DFT results

rhombohedral Ge6SnSe8 (#148), shear strain of +2.4% between the [1-100] and [0001] directions
functional: vdW-DF
calculated direct band gap: 0.550 eV

monoclinic CH7N7O4 (#7), (001) plane strained biaxially by +3.6%
functional: r2SCAN0
calculated direct band gap: 4.979 eV

Y6As2P3Te (C2/m)
functional: DFT (r2SCAN)
density of electronic states g(E) within roughly 0.4 eV on either side of the Fermi level: 0.193 states/eV per atom
modulus of rigidity (Hill average): 58.02 GPa
VRH Young's modulus: 141.3 GPa
Hill-averaged Poisson ratio: 0.218
v_L (polycrystal): 5.612 km s⁻¹
transverse acoustic velocity v_T in polycrystalline form: 3.370 km s⁻¹

tetragonal CuGa2PSe2 (#119)
functional: HSE12s
calculated band-gap energy: 1.51 eV

Li3N (P6/mmm), -1% biaxial strain in the (0001) plane
functional: GW (G0W0 from PBE)
calculated band-gap energy: 1.79 eV
experimental value: unstrained Li3N (P6/mmm): band gap = 2.2 eV (300 K)

La6BiSe8 (Fm-3m)
functional: DFT (PBEsol)
formation energy per atom: -1.72 eV/atom

rhombohedral MnCo4In3 (#166), (0001) plane strained biaxially by +1%
functional: PET-OMat-S (machine-learned potential)
strain energy: 2.419 meV per atom
mean in-plane stress (negative in compression): 2.658 GPa

tetragonal WCrO6 (#129), with the lattice vectors of WMoO6
functional: DFT (PBEsol)
density of electronic states g(E) within roughly 0.4 eV on either side of the Fermi level: 0.177 states/eV per atom